1. ScRuSn (P-62m), (10-11) surface: r²SCAN surface energy per unit area 1.47 J/m²
2. La11LuGa20O48 (lanthanum lutetium gallium oxide) (F222, no. 22), (011) surface: r²SCAN surface energy per unit area 1.25 J/m²
3. CuCdGaS3 (copper cadmium gallium sulfide) (C222_1, no. 20): r²SCAN calculated density 4.58 g cm⁻³, energy relative to competing phases 23 meV atom⁻¹, atomization energy per atom 3.49 eV per atom
4. intermetallic CoIr3 (I4/mmm, no. 139), (112) surface: r²SCAN (remark: on (112), nearest to Ir) r2SCAN activation energy for H2 dissociation from the gas phase 0.01 eV, r2SCAN transition-state energy for H2 dissociation 0.01 eV, final-state energy for H2 dissociation onto adjacent sites (r2SCAN) -1.07 eV
5. Cd2BeO3 (Cmc21): r2SCAN, harmonic r2SCAN frequency of the lowest optical mode at Γ (negative values denote imaginary frequencies) 77 1/cm, r2SCAN wavenumber of the highest optical mode at Γ excluding the non-analytical term 757 1/cm, minimum r2SCAN phonon frequency at cell-doubling zone-boundary points (negative if imaginary) 31 1/cm, r²SCAN minimum phonon frequency (negative if imaginary, otherwise set to 0) 0 1/cm, ω_max (r2SCAN) 823 1/cm, first moment of the normalized r2SCAN phonon density of states 361 1/cm
6. GaAl2N3 (gallium aluminum nitride) (Cmc2_1, no. 36), neutral vacant nitrogen site: r2SCAN with the RPA's correction N vacancy formation energy with RPA correction 5.23 eV
7. high-pressure orthorhombic FeP4: HSE calculated direct band gap 2.18 eV [observed: FeP4 (monoclinic, P21/c): band gap 0.32 eV (300 K, thermal gap, twice the resistivity activation energy, resistivity vs temperature)]
8. Sr7W4O19 (strontium tungsten oxide) (C2/m, no. 12), iridium-on-strontium substitution: the study of a defect in HSE06 (in r2SCAN's lattice) E_C − E_D (HSE06) 1.71 eV, E_A − E_VBM of the defect (HSE06) 2.89 eV, depth of the deepest CTL from the closest band edge (HSE06 hybrid functional) 1.91 eV
9. Ag2BeSiTe4 (I-42m, no. 121), no spin: r²SCAN volume 28.2 Å³ per atom
10. alpha-N4Si3, indium-on-silicon substitution: the study of a defect (r2SCAN, along one configuration coordinate) full width at half maximum of the defect emission at room temperature 0.64 eV, Huang–Rhys parameter S of the defect center 9.3
11. intermetallic CaLaGa (P6_3/mmc, no. 194): r2SCAN+rVV10 total magnetic moment per atom 0.00 μB/atom
12. Sr8Bi11TaO38 (strontium bismuth tantalum oxide) (P2, no. 3): r2SCANh calculated energy gap 1.64 eV
13. LaRhGe3 (lanthanum rhodium germanide) (I4mm, no. 107), (101) surface: GGA-PBEsol surface energy per unit area 1.29 J/m²
14. CrO6TbTe (P-31c, no. 163): HSE (remark: 4f levels left out) calculated direct band gap 4.64 eV, calculated band gap in the presence of spin-orbit coupling 4.46 eV
15. La6NbO12 (lanthanum niobium oxide) (R-3, no. 148): r²SCAN volume 16.1 Å³ per atom
16. B4C16FeN16Zn (P-3m1, no. 164): r2SCAN+rVV10 formation energy per atom 0.21 eV per atom
17. intermetallic Sc2Fe (I4/mmm, no. 139): r²SCAN compression modulus 70 GPa
18. CuTa2S4 (copper tantalum sulfide) (P3m1, no. 156): r2SCAN+D4 calculated density 7.42 g cm⁻³, energy relative to competing phases 31 meV atom⁻¹, electronic density of states at the Fermi level N(E_F) 0.31 per eV per atom
19. Ca16LaZr15O48 (calcium lanthanum zirconium oxide) (P-1, no. 2): r2SCAN0 calculated energy gap 1.84 eV
20. LaN4PZn2 (I-42m, no. 121), (102) surface: r²SCAN surface energy per unit area 1.52 J/m²
21. anti-CdI2-type CTa2, (0001) surface: r²SCAN (remark: on (0001), next to Ta) r2SCAN activation energy for dissociation of adsorbed H2O 0.32 eV, r2SCAN transition-state energy for H2O dissociation -0.454 eV, final-state energy for H2O dissociation onto adjacent sites (r2SCAN) -2.99 eV
22. MgSb2Te4 (R-3m): HSE calculated energy gap 0.94 eV
23. Y2GaAs (yttrium gallium arsenide) (Cmcm, no. 63), (010) surface: r2SCAN+rVV10 vacuum work function 3.65 eV
24. Cu23SnO24 (P-1): r2SCAN+U compression modulus 123 GPa